Computed values

Task: estimate the RPBE result for the Sc-rich antiphase boundary on (1 0 0) with displacement vector 1/2[1 -1 0] in L12 Al3Sc (remark: not checked against measurements).
Answer: E_APB with the Al chemical potential fixed at its elemental value 0.892 J/m^2

Task: estimate the PBEsol result for the Al-rich antiphase boundary on (1 1 1) with displacement vector 1/2[1 -1 1] in CsCl-type RuAl (remark: not checked against measurements).
Answer: E_APB with the Al chemical potential fixed at its elemental value -0.082 J/m^2

Q: What does r2SCAN give for the a fault with a vector of about [0.58 -0.66 0.5], which began as the Rh-rich antiphase boundary on (2 1 0) with displacement vector 1/2[1 -1 1] in CsCl-type RhAl (remark: not checked against measurements; it slid to another displacement vector as it relaxed)?
A: The E_APB with the Al chemical potential fixed at its elemental value is 2.775 J/m^2.